Calculated properties

| compound | space group | functional | elastic Debye temperature [K] |
|---|---|---|---|
| tetragonal Ga$_{2}$N$_{4}$SiSr | I$\bar{4}$2m, no. 121 | PBEsol | 537.9 |